DFT results

PET-MAD-S 1.6 (machine-learned potential) gives Al2SbAs in P-4m2 an AlAs–AlSb mixing energy (F-43m endmembers as reference) of 36.44 meV atom⁻¹.